Relaxed structures from a DFT study of Bi at the coincidence interface of Cu(111) with Al-terminated wurtzite AlN(0001)

They can include metastable forms and reference structures, such as a clean host or a free molecule. Learned potentials proposed many of the starting structures, and made any amorphous part.

A periodic cell (Al36BiCu90N36), relaxed in r2SCAN with the first 31 atoms held:
163
Lattice="8.849 2.1896 0 -6.3207 6.5687 0 0 0 24.834" pbc="T T T"
Al -0.415 1.695 21.163
Al 2.532 2.424 21.188
Al 5.483 3.158 21.188
Al -2.521 3.887 21.188
Al 0.422 4.62 21.188
Al 3.372 5.347 21.188
Al -4.635 6.074 21.163
Al -1.684 6.802 21.188
Al 1.267 7.54 21.163
N 2.532 8.752 21.696
N -2.098 2.185 21.773
N 0.848 2.913 21.769
N 1.684 5.836 21.773
N 4.638 6.561 21.769
N -3.369 7.286 21.773
N -0.419 8.024 21.769
N 3.796 3.643 21.854
N -1.261 5.103 21.875
Cu 6.308 2.039 23.657
Cu -1.423 2.164 23.677
Cu 3.806 2.225 23.672
Cu 1.15 2.269 23.657
Cu 2.563 4.343 23.672
Cu 5.019 4.361 23.672
Cu 1.365 6.432 23.677
Cu 3.929 6.621 23.657
Cu -3.725 6.712 23.677
Cu 2.532 8.752 23.653
Cu -0.07 4.348 23.751
Cu -2.51 4.449 23.751
Cu -1.202 6.512 23.751
Cu -0.019 1.452 0.846
Cu -5.043 5.851 0.846
Cu 1.278 8.001 0.846
Cu 5.04 1.444 0.891
Cu 2.5 1.49 0.873
Cu -1.271 3.62 0.929
Cu 3.795 3.641 0.895
Cu 6.307 3.595 0.873
Cu 1.27 3.662 0.89
Cu 0.026 5.833 0.929
Cu 2.58 5.839 0.872
Cu 5.076 5.818 0.891
Cu -2.539 5.85 0.929
Cu 1.263 0.713 2.928
Cu 0.008 2.904 2.949
Cu 2.529 2.909 2.948
Cu 5.054 2.905 2.947
Cu 7.588 2.905 2.926
Cu -3.796 5.09 2.95
Cu 3.796 5.094 2.947
Cu -0.002 7.292 2.95
Cu 2.529 7.288 2.927
Cu -2.529 2.897 2.954
Cu -1.263 5.095 2.971
Cu 1.273 5.098 2.954
Cu -2.535 7.29 2.955
Cu -1.263 2.181 4.996
Cu 1.27 2.167 4.989
Cu 3.795 2.173 4.997
Cu 6.321 2.184 4.989
Cu -2.533 4.365 5.016
Cu -0.001 4.361 5.016
Cu 2.524 4.362 4.997
Cu 5.054 4.368 4.997
Cu -3.79 6.548 4.997
Cu -1.264 6.555 5.017
Cu 1.255 6.553 4.996
Cu 3.781 6.551 4.989
Cu 2.526 8.743 4.978
Cu -0.001 1.441 7.033
Cu 2.543 1.433 7.046
Cu 3.789 3.628 7.035
Cu 6.312 3.646 7.045
Cu -5.06 5.814 7.033
Cu 2.512 5.805 7.045
Cu 1.257 8.009 7.033
Cu 5.066 1.448 7.052
Cu -1.274 3.636 7.084
Cu 1.263 3.61 7.051
Cu -2.522 5.818 7.085
Cu -0.007 5.808 7.084
Cu 5.037 5.825 7.052
Cu 1.303 0.723 9.054
Cu -2.569 2.922 9.118
Cu -0.009 2.909 9.107
Cu 2.55 2.896 9.093
Cu 5.039 2.919 9.093
Cu 7.547 2.925 9.053
Cu 1.255 5.041 9.117
Cu -3.784 5.083 9.11
Cu 3.775 5.065 9.094
Cu 2.516 7.23 9.053
Cu -2.492 7.293 9.119
Cu -0.013 7.265 9.108
Cu -1.268 5.086 9.212
Cu 6.195 2.167 11.15
Cu -1.339 2.288 11.159
Cu 1.32 2.275 11.151
Cu 1.197 6.421 11.161
Cu 3.849 6.439 11.154
Cu -3.654 6.548 11.164
Cu 3.783 2.175 11.263
Cu -0.014 4.337 11.336
Cu 5.05 4.348 11.26
Cu -2.546 4.374 11.339
Cu 2.536 4.355 11.264
Cu -1.241 6.55 11.336
Bi 2.525 8.735 11.315
Al 0.838 2.924 13.59
Al 3.795 3.641 13.564
Al -4.195 4.372 13.591
Al 6.724 4.388 13.587
Al -1.26 5.1 13.605
Al 1.685 5.804 13.588
Al -3.343 7.3 13.588
Al -0.427 8.006 13.591
Al 2.531 8.75 14.03
N 2.526 2.424 14.247
N 5.483 3.15 14.245
N 3.377 5.349 14.247
N -0.438 1.737 14.298
N -2.526 3.89 14.269
N 0.421 4.61 14.269
N -4.586 6.07 14.299
N -1.678 6.801 14.269
N 1.239 7.495 14.299
Al 2.534 2.426 16.149
Al 5.478 3.156 16.148
Al 3.374 5.342 16.149
Al -0.432 1.738 16.202
Al -2.528 3.887 16.162
Al 0.424 4.611 16.162
Al -4.589 6.065 16.203
Al -1.68 6.805 16.162
Al 1.237 7.501 16.203
N 2.531 8.75 16.718
N 2.966 0.734 16.787
N 5.89 1.459 16.787
N 0.858 2.919 16.787
N 3.796 3.642 16.764
N 6.729 4.376 16.787
N -1.261 5.101 16.777
N 1.692 5.814 16.787
N 4.639 6.547 16.787
Al 0.854 2.917 18.682
Al 3.796 3.642 18.661
Al 6.737 4.377 18.681
Al -1.261 5.102 18.671
Al 1.689 5.823 18.682
Al 4.639 6.553 18.682
Al -3.36 7.296 18.681
Al -0.426 8.026 18.682
Al 2.531 8.751 18.658
N -0.419 1.698 19.252
N 2.54 2.43 19.29
N 5.473 3.161 19.29
N -2.521 3.892 19.293
N 0.417 4.616 19.293
N 3.374 5.336 19.29
N -4.63 6.075 19.252
N -1.679 6.799 19.293
N 1.266 7.534 19.252

A periodic cell (Al36BiCu90N36), relaxed in r2SCAN with the first 31 atoms held:
163
Lattice="8.849 2.1896 0 -6.3207 6.5687 0 0 0 24.834" pbc="T T T"
Al -0.415 1.695 21.163
Al 2.532 2.424 21.188
Al 5.483 3.158 21.188
Al -2.521 3.887 21.188
Al 0.422 4.62 21.188
Al 3.372 5.347 21.188
Al -4.635 6.074 21.163
Al -1.684 6.802 21.188
Al 1.267 7.54 21.163
N 2.532 8.752 21.696
N -2.098 2.185 21.773
N 0.848 2.913 21.769
N 1.684 5.836 21.773
N 4.638 6.561 21.769
N -3.369 7.286 21.773
N -0.419 8.024 21.769
N 3.796 3.643 21.854
N -1.261 5.103 21.875
Cu 6.308 2.039 23.657
Cu -1.423 2.164 23.677
Cu 3.806 2.225 23.672
Cu 1.15 2.269 23.657
Cu 2.563 4.343 23.672
Cu 5.019 4.361 23.672
Cu 1.365 6.432 23.677
Cu 3.929 6.621 23.657
Cu -3.725 6.712 23.677
Cu 2.532 8.752 23.653
Cu -0.07 4.348 23.751
Cu -2.51 4.449 23.751
Cu -1.202 6.512 23.751
Cu -0.003 1.421 0.846
Cu -5.026 5.821 0.846
Cu 1.295 7.97 0.846
Cu 5.055 1.414 0.892
Cu 2.517 1.459 0.874
Cu -1.256 3.586 0.927
Cu 1.285 3.63 0.89
Cu 3.812 3.611 0.895
Cu 6.327 3.566 0.875
Cu -2.522 5.823 0.929
Cu 0.043 5.801 0.924
Cu 2.595 5.808 0.869
Cu 5.095 5.785 0.891
Cu 1.295 0.654 2.927
Cu 0.036 2.84 2.946
Cu 2.561 2.847 2.947
Cu 5.088 2.846 2.948
Cu 7.621 2.842 2.931
Cu -3.761 5.027 2.946
Cu 1.305 5.037 2.949
Cu 3.828 5.032 2.946
Cu 0.033 7.233 2.944
Cu 2.565 7.224 2.924
Cu -2.496 2.833 2.963
Cu -1.233 5.034 2.962
Cu -2.503 7.233 2.957
Cu -1.217 2.084 5.008
Cu 1.312 2.077 4.987
Cu 3.842 2.089 5
Cu 6.368 2.094 4.995
Cu -2.48 4.273 5.017
Cu 0.042 4.269 5.003
Cu 2.569 4.267 4.991
Cu 5.097 4.277 5.008
Cu -3.743 6.457 4.988
Cu -1.216 6.47 5.001
Cu 1.308 6.464 4.985
Cu 3.839 6.457 4.989
Cu 2.578 8.649 4.976
Cu 0.059 1.308 7.04
Cu 2.596 1.311 7.032
Cu 1.317 3.488 7.043
Cu -4.984 5.694 7.029
Cu 0.056 5.692 7.048
Cu 2.583 5.689 7.025
Cu 1.323 7.892 7.026
Cu 5.114 1.334 7.054
Cu -1.206 3.507 7.093
Cu 3.841 3.511 7.051
Cu 6.369 3.522 7.068
Cu -2.452 5.707 7.064
Cu 5.119 5.698 7.073
Cu 2.638 7.139 9.029
Cu 1.361 0.559 9.073
Cu 0.072 2.714 9.121
Cu 2.602 2.717 9.085
Cu 5.105 2.771 9.122
Cu 7.644 2.764 9.083
Cu 1.331 4.878 9.061
Cu 3.866 4.926 9.097
Cu -3.685 4.954 9.097
Cu -2.45 7.143 9.125
Cu 0.04 7.148 9.06
Cu -2.462 2.756 9.18
Cu -1.196 4.928 9.162
Cu 4.036 6.369 11.12
Cu -6.179 6.461 11.105
Cu -1.191 1.952 11.244
Cu 1.366 1.963 11.228
Cu 6.351 2.079 11.176
Cu 2.685 4.028 11.174
Cu -3.713 6.37 11.21
Cu 3.896 1.961 11.283
Cu 0.017 4.033 11.256
Cu 5.141 4.19 11.295
Bi 1.373 6.348 11.303
Cu -1.29 6.361 11.267
Cu -2.422 4.167 11.358
Al -0.016 0.069 13.618
Al 2.941 0.775 13.575
Al 5.855 1.516 13.623
Al -2.145 2.229 13.599
Al 0.816 2.949 13.578
Al 3.772 3.679 13.567
Al -4.209 4.42 13.581
Al -1.285 5.127 13.6
Al 1.674 5.877 13.979
N -4.649 6.119 14.243
N -0.452 1.754 14.265
N 2.505 2.47 14.251
N 5.446 3.208 14.273
N -2.546 3.928 14.271
N 0.385 4.633 14.298
N 3.392 5.382 14.285
N -1.697 6.838 14.257
N 1.234 7.624 14.302
Al -0.436 1.732 16.165
Al 2.517 2.454 16.151
Al 5.461 3.192 16.166
Al -2.541 3.916 16.164
Al 0.388 4.619 16.198
Al 3.395 5.367 16.189
Al -4.641 6.107 16.152
Al -1.697 6.834 16.159
Al 1.243 7.604 16.206
N 1.676 5.861 16.733
N 0.001 0.033 16.777
N 2.943 0.753 16.768
N 5.874 1.489 16.787
N -2.122 2.214 16.78
N 0.838 2.932 16.787
N 3.778 3.664 16.785
N -4.218 4.407 16.784
N -1.282 5.133 16.786
Al 0.002 0.014 18.677
Al 2.949 0.739 18.669
Al 5.886 1.473 18.683
Al -2.113 2.203 18.678
Al 0.843 2.925 18.682
Al 3.787 3.655 18.675
Al -4.215 4.39 18.681
Al -1.273 5.12 18.676
Al 1.68 5.846 18.665
N -0.427 1.717 19.266
N 2.532 2.441 19.29
N 5.468 3.177 19.291
N -2.529 3.905 19.292
N 0.414 4.633 19.28
N 3.364 5.356 19.279
N -4.632 6.091 19.265
N -1.689 6.816 19.291
N 1.258 7.547 19.252

A periodic cell (Al36BiCu90N36), relaxed in r2SCAN with the first 31 atoms held:
163
Lattice="8.849 2.1896 0 -6.3207 6.5687 0 0 0 24.834" pbc="T T T"
Al -0.415 1.695 21.163
Al 2.532 2.424 21.188
Al 5.483 3.158 21.188
Al -2.521 3.887 21.188
Al 0.422 4.62 21.188
Al 3.372 5.347 21.188
Al -4.635 6.074 21.163
Al -1.684 6.802 21.188
Al 1.267 7.54 21.163
N 2.532 8.752 21.696
N -2.098 2.185 21.773
N 0.848 2.913 21.769
N 1.684 5.836 21.773
N 4.638 6.561 21.769
N -3.369 7.286 21.773
N -0.419 8.024 21.769
N 3.796 3.643 21.854
N -1.261 5.103 21.875
Cu 6.308 2.039 23.657
Cu -1.423 2.164 23.677
Cu 3.806 2.225 23.672
Cu 1.15 2.269 23.657
Cu 2.563 4.343 23.672
Cu 5.019 4.361 23.672
Cu 1.365 6.432 23.677
Cu 3.929 6.621 23.657
Cu -3.725 6.712 23.677
Cu 2.532 8.752 23.653
Cu -0.07 4.348 23.751
Cu -2.51 4.449 23.751
Cu -1.202 6.512 23.751
Cu -0.037 1.476 0.845
Cu -5.058 5.873 0.845
Cu 1.261 8.025 0.848
Cu 2.483 1.511 0.87
Cu 5.027 1.464 0.893
Cu -1.29 3.643 0.927
Cu 6.291 3.619 0.872
Cu 1.256 3.686 0.89
Cu 3.78 3.664 0.896
Cu 5.059 5.841 0.89
Cu -2.557 5.875 0.924
Cu 0.015 5.858 0.929
Cu 2.564 5.862 0.874
Cu 1.228 0.762 2.925
Cu 5.025 2.948 2.948
Cu 7.554 2.95 2.928
Cu -0.023 2.951 2.944
Cu 2.5 2.951 2.945
Cu -3.83 5.138 2.945
Cu 3.767 5.14 2.947
Cu 2.497 7.333 2.926
Cu -2.563 2.942 2.95
Cu -1.294 5.143 2.96
Cu 1.247 5.144 2.956
Cu -2.566 7.335 2.955
Cu -0.031 7.336 2.957
Cu -1.309 2.247 4.983
Cu 1.223 2.239 4.985
Cu 3.753 2.238 5.003
Cu 6.276 2.244 5.002
Cu 8.795 2.239 4.979
Cu -2.578 4.434 4.996
Cu -0.043 4.435 5.005
Cu 2.488 4.423 4.996
Cu 5.008 4.43 4.998
Cu -3.845 6.618 4.99
Cu -1.312 6.621 5.019
Cu 1.215 6.615 5.005
Cu 3.734 6.618 4.987
Cu -0.064 1.528 7.02
Cu 2.476 1.524 7.04
Cu -1.337 3.731 7.045
Cu 1.206 3.715 7.042
Cu 6.262 3.728 7.04
Cu -5.13 5.894 7.034
Cu 2.46 5.885 7.05
Cu 4.983 5.913 7.033
Cu 5.003 1.529 7.078
Cu 3.743 3.713 7.053
Cu -2.601 5.912 7.065
Cu -0.067 5.905 7.09
Cu 1.195 8.087 7.052
Cu 1.193 0.771 9.037
Cu -0.113 3.03 9.05
Cu -2.638 3.031 9.081
Cu 2.497 3.022 9.069
Cu 5.005 3.025 9.12
Cu 7.498 3.001 9.066
Cu -3.877 5.188 9.108
Cu -1.369 5.21 9.145
Cu 1.184 5.193 9.134
Cu 3.726 5.195 9.099
Cu 2.44 7.348 9.083
Cu -2.579 7.391 9.131
Cu -0.079 7.383 9.164
Cu 8.702 2.19 11.106
Cu -1.5 2.302 11.107
Cu 6.263 2.302 11.222
Cu -0.163 4.628 11.228
Cu 2.51 4.603 11.237
Cu -3.805 6.583 11.191
Cu 3.712 6.7 11.192
Bi 1.16 2.293 11.306
Cu 3.838 2.311 11.253
Cu -2.625 4.479 11.29
Cu 4.953 4.511 11.272
Cu 1.17 6.68 11.255
Cu -1.355 6.714 11.354
Al 3.837 3.619 13.578
Al -4.182 4.347 13.575
Al 6.741 4.338 13.575
Al -1.242 5.075 13.585
Al 1.717 5.785 13.588
Al -3.304 7.26 13.624
Al -0.392 7.978 13.599
Al 2.537 8.691 13.625
Al 0.864 2.875 13.965
N -2.502 3.857 14.25
N -4.606 6.058 14.247
N -0.435 1.636 14.289
N 2.595 2.392 14.301
N 5.507 3.116 14.259
N 0.436 4.606 14.295
N 3.402 5.316 14.254
N -1.643 6.766 14.279
N 1.285 7.48 14.268
Al -0.433 1.65 16.197
Al 2.585 2.397 16.199
Al 5.498 3.134 16.155
Al -2.513 3.865 16.151
Al 0.432 4.62 16.196
Al 3.393 5.325 16.154
Al -4.613 6.053 16.158
Al -1.66 6.781 16.171
Al 1.28 7.503 16.167
N 0.863 2.887 16.737
N 3.822 3.63 16.785
N 6.746 4.357 16.784
N -1.254 5.079 16.786
N 1.711 5.808 16.787
N 4.654 6.541 16.769
N -3.345 7.262 16.785
N -0.403 8.003 16.78
N 2.548 8.718 16.775
Al 0.857 2.901 18.667
Al 3.809 3.636 18.674
Al 6.747 4.366 18.68
Al -1.257 5.09 18.676
Al 1.699 5.819 18.682
Al 4.647 6.548 18.671
Al -3.355 7.274 18.681
Al -0.412 8.013 18.678
Al 2.541 8.734 18.675
N -0.41 1.69 19.253
N 2.545 2.418 19.278
N 5.485 3.149 19.291
N -2.517 3.881 19.291
N 0.427 4.602 19.282
N 3.383 5.33 19.29
N -4.62 6.061 19.264
N -1.67 6.79 19.292
N 1.271 7.521 19.265

A periodic cell (Al36BiCu90N36), relaxed in r2SCAN with the first 31 atoms held:
163
Lattice="8.849 2.1896 0 -6.3207 6.5687 0 0 0 24.834" pbc="T T T"
Al -0.415 1.695 21.163
Al 2.532 2.424 21.188
Al 5.483 3.158 21.188
Al -2.521 3.887 21.188
Al 0.422 4.62 21.188
Al 3.372 5.347 21.188
Al -4.635 6.074 21.163
Al -1.684 6.802 21.188
Al 1.267 7.54 21.163
N 2.532 8.752 21.696
N -2.098 2.185 21.773
N 0.848 2.913 21.769
N 1.684 5.836 21.773
N 4.638 6.561 21.769
N -3.369 7.286 21.773
N -0.419 8.024 21.769
N 3.796 3.643 21.854
N -1.261 5.103 21.875
Cu 6.308 2.039 23.657
Cu -1.423 2.164 23.677
Cu 3.806 2.225 23.672
Cu 1.15 2.269 23.657
Cu 2.563 4.343 23.672
Cu 5.019 4.361 23.672
Cu 1.365 6.432 23.677
Cu 3.929 6.621 23.657
Cu -3.725 6.712 23.677
Cu 2.532 8.752 23.653
Cu -0.07 4.348 23.751
Cu -2.51 4.449 23.751
Cu -1.202 6.512 23.751
Cu -0.016 1.455 0.846
Cu -5.04 5.854 0.848
Cu 1.285 8.002 0.848
Cu 5.045 1.446 0.889
Cu 2.503 1.492 0.871
Cu -1.268 3.622 0.925
Cu 3.801 3.645 0.893
Cu 6.313 3.598 0.873
Cu 1.274 3.666 0.89
Cu 0.032 5.835 0.926
Cu 2.584 5.845 0.875
Cu 5.081 5.82 0.89
Cu -2.536 5.855 0.926
Cu 1.269 0.724 2.929
Cu 0.014 2.912 2.945
Cu 2.539 2.917 2.942
Cu 5.066 2.91 2.943
Cu 7.599 2.908 2.927
Cu -3.789 5.097 2.945
Cu 3.807 5.101 2.947
Cu 0.01 7.296 2.947
Cu 2.54 7.294 2.941
Cu -2.519 2.901 2.953
Cu -1.256 5.1 2.96
Cu 1.284 5.107 2.954
Cu -2.527 7.299 2.951
Cu -1.245 2.183 4.991
Cu 1.282 2.187 4.983
Cu 3.809 2.186 4.99
Cu 6.338 2.186 4.987
Cu -2.522 4.368 5.001
Cu 0.012 4.376 5.005
Cu 2.542 4.374 4.997
Cu 5.07 4.373 4.996
Cu -6.305 6.564 4.992
Cu -3.783 6.559 4.989
Cu -1.255 6.561 5
Cu 1.272 6.563 5.007
Cu 3.801 6.558 5.003
Cu 2.549 1.449 7.025
Cu 0.03 1.458 7.04
Cu 5.081 1.452 7.033
Cu 1.273 3.65 7.047
Cu 3.81 3.646 7.037
Cu 6.349 3.65 7.036
Cu 1.281 8.024 7.049
Cu -1.255 3.644 7.053
Cu -5.039 5.823 7.052
Cu -2.516 5.814 7.053
Cu 0.004 5.832 7.074
Cu 2.535 5.823 7.062
Cu 5.064 5.822 7.065
Cu 2.515 2.93 9.044
Cu 5.118 2.945 9.045
Cu -2.494 7.244 9.047
Cu 1.296 0.713 9.083
Cu -2.514 2.926 9.119
Cu 0.002 2.926 9.097
Cu 7.623 2.931 9.081
Cu -3.774 5.085 9.129
Cu 1.266 5.1 9.138
Cu 3.797 5.102 9.125
Cu 0.031 7.295 9.117
Cu 2.542 7.283 9.09
Cu -1.247 5.088 9.155
Cu -6.28 6.562 11.114
Cu -1.261 2.199 11.19
Cu 1.154 2.177 11.15
Cu 6.489 2.194 11.206
Cu -3.833 6.463 11.247
Cu 1.304 6.592 11.21
Cu 3.79 6.574 11.196
Bi 3.83 2.183 11.289
Cu 0.032 4.337 11.316
Cu -2.489 4.407 11.305
Cu 2.481 4.488 11.283
Cu 5.141 4.525 11.269
Cu -1.125 6.45 11.265
Al 0.81 2.918 13.582
Al -4.2 4.374 13.583
Al 6.722 4.373 13.579
Al -1.264 5.099 13.588
Al 1.694 5.805 13.592
Al -0.386 7.994 13.636
Al 2.522 8.743 13.606
Al -3.388 7.277 13.741
Al 3.786 3.668 13.767
N -0.438 1.689 14.248
N 2.498 2.431 14.283
N 5.484 3.138 14.269
N -2.528 3.886 14.26
N 0.415 4.614 14.264
N 3.377 5.371 14.293
N -4.651 6.059 14.284
N -1.679 6.803 14.27
N 1.283 7.51 14.27
Al -0.428 1.695 16.154
Al 2.51 2.427 16.187
Al 5.489 3.151 16.175
Al -2.529 3.885 16.158
Al 0.418 4.612 16.16
Al 3.369 5.358 16.188
Al -4.643 6.065 16.186
Al -1.677 6.8 16.175
Al 1.27 7.525 16.171
N 0.832 2.912 16.782
N 3.793 3.64 16.764
N 6.739 4.375 16.776
N -1.265 5.098 16.777
N 1.681 5.823 16.786
N 4.641 6.558 16.79
N -3.369 7.29 16.769
N -0.418 8.018 16.778
N 2.523 8.752 16.774
Al 0.841 2.914 18.679
Al 3.794 3.642 18.668
Al 6.743 4.376 18.675
Al -1.263 5.1 18.67
Al 1.682 5.827 18.681
Al 4.639 6.558 18.685
Al -3.366 7.29 18.675
Al -0.421 8.021 18.678
Al 2.527 8.753 18.674
N -0.423 1.7 19.265
N 2.535 2.428 19.282
N 5.474 3.16 19.284
N -2.522 3.89 19.291
N 0.415 4.615 19.292
N 3.371 5.337 19.286
N -4.63 6.075 19.262
N -1.682 6.8 19.286
N 1.262 7.532 19.264

A periodic cell (Al36BiCu90N36), relaxed in r2SCAN with the first 31 atoms held:
163
Lattice="8.849 2.1896 0 -6.3207 6.5687 0 0 0 24.834" pbc="T T T"
Al -0.415 1.695 21.163
Al 2.532 2.424 21.188
Al 5.483 3.158 21.188
Al -2.521 3.887 21.188
Al 0.422 4.62 21.188
Al 3.372 5.347 21.188
Al -4.635 6.074 21.163
Al -1.684 6.802 21.188
Al 1.267 7.54 21.163
N 2.532 8.752 21.696
N -2.098 2.185 21.773
N 0.848 2.913 21.769
N 1.684 5.836 21.773
N 4.638 6.561 21.769
N -3.369 7.286 21.773
N -0.419 8.024 21.769
N 3.796 3.643 21.854
N -1.261 5.103 21.875
Cu 6.308 2.039 23.657
Cu -1.423 2.164 23.677
Cu 3.806 2.225 23.672
Cu 1.15 2.269 23.657
Cu 2.563 4.343 23.672
Cu 5.019 4.361 23.672
Cu 1.365 6.432 23.677
Cu 3.929 6.621 23.657
Cu -3.725 6.712 23.677
Cu 2.532 8.752 23.653
Cu -0.07 4.348 23.751
Cu -2.51 4.449 23.751
Cu -1.202 6.512 23.751
Cu -0.048 1.448 0.844
Cu -5.071 5.846 0.845
Cu 1.252 7.994 0.845
Cu 5.013 1.439 0.892
Cu 2.47 1.484 0.872
Cu -1.3 3.614 0.922
Cu 3.77 3.635 0.899
Cu 6.278 3.591 0.87
Cu 1.244 3.656 0.89
Cu -2.569 5.849 0.925
Cu 0.002 5.827 0.926
Cu 2.553 5.833 0.873
Cu 5.049 5.815 0.889
Cu 1.205 0.706 2.925
Cu -2.585 2.886 2.947
Cu -0.049 2.892 2.941
Cu 7.53 2.889 2.923
Cu -3.852 5.085 2.943
Cu 1.224 5.085 2.948
Cu 3.745 5.085 2.948
Cu -0.053 7.281 2.947
Cu 2.478 7.276 2.925
Cu 2.477 2.897 2.951
Cu 5.002 2.894 2.958
Cu -1.317 5.087 2.954
Cu -2.591 7.285 2.954
Cu -1.349 2.155 4.979
Cu 1.184 2.153 4.986
Cu 3.713 2.161 5.016
Cu 6.238 2.158 5.003
Cu -0.079 4.346 4.99
Cu 2.453 4.343 4.997
Cu -2.613 4.354 4.991
Cu 4.974 4.353 5.007
Cu -3.879 6.544 4.992
Cu -1.348 6.543 5.002
Cu 1.186 6.533 4.983
Cu 3.711 6.538 4.993
Cu 2.442 8.721 4.975
Cu -0.114 1.401 7.016
Cu -1.379 3.607 7.024
Cu 1.163 3.598 7.034
Cu -5.17 5.8 7.038
Cu -2.652 5.814 7.048
Cu -0.11 5.798 7.036
Cu 2.431 5.792 7.037
Cu 1.148 7.967 7.036
Cu 2.42 1.426 7.064
Cu 4.944 1.419 7.081
Cu 3.686 3.613 7.069
Cu 6.205 3.612 7.051
Cu 4.95 5.809 7.06
Cu -0.134 2.814 9.026
Cu -1.445 5.083 9.048
Cu 1.169 5.074 9.046
Cu 1.14 0.681 9.087
Cu 7.44 2.843 9.056
Cu -2.678 2.879 9.108
Cu 2.412 2.877 9.131
Cu 4.921 2.886 9.128
Cu -3.946 5.075 9.117
Cu 3.669 5.069 9.124
Cu -0.147 7.244 9.129
Cu 2.397 7.244 9.08
Cu -2.665 7.264 9.158
Cu -1.504 2.007 11.129
Cu 2.38 8.719 11.104
Cu 1.171 2.022 11.227
Cu 6.157 2.124 11.176
Cu -3.956 6.506 11.234
Cu 1.161 6.62 11.223
Cu 3.591 6.55 11.227
Cu 3.636 2.175 11.285
Cu -2.852 4.327 11.253
Bi -0.18 4.31 11.277
Cu 4.914 4.329 11.266
Cu 2.492 4.352 11.281
Cu -1.496 6.65 11.356
Al 3 0.742 13.579
Al 3.829 3.649 13.58
Al -4.17 4.388 13.58
Al 6.745 4.358 13.589
Al 1.771 5.848 13.621
Al -6.272 6.573 13.59
Al -0.38 8.014 13.593
Al 0.907 2.898 13.727
Al -1.236 5.116 13.822
N -0.403 1.704 14.256
N 2.59 2.426 14.291
N 5.506 3.144 14.258
N -2.499 3.873 14.275
N 0.489 4.629 14.295
N 3.435 5.352 14.273
N -4.587 6.091 14.251
N -1.65 6.827 14.295
N 1.308 7.544 14.256
Al -0.402 1.696 16.168
Al 2.572 2.426 16.183
Al 5.504 3.156 16.156
Al -2.513 3.877 16.18
Al 0.47 4.622 16.198
Al 3.409 5.35 16.166
Al -4.603 6.082 16.156
Al -1.659 6.825 16.194
Al 1.295 7.541 16.162
N -2.085 2.181 16.779
N 0.875 2.91 16.773
N 3.825 3.649 16.783
N -4.187 4.38 16.781
N -1.236 5.103 16.761
N 1.724 5.841 16.783
N -6.29 6.566 16.766
N -3.343 7.294 16.79
N -0.39 8.03 16.783
Al -2.092 2.185 18.678
Al 0.863 2.913 18.678
Al 3.812 3.646 18.674
Al -4.198 4.374 18.679
Al -1.247 5.103 18.669
Al 1.705 5.836 18.681
Al -6.303 6.564 18.669
Al -3.353 7.292 18.684
Al -0.404 8.028 18.681
N -0.406 1.702 19.261
N 2.551 2.432 19.287
N 5.489 3.162 19.29
N -2.508 3.893 19.285
N 0.433 4.618 19.282
N 3.388 5.342 19.289
N -4.617 6.076 19.266
N -1.665 6.801 19.286
N 1.278 7.536 19.264
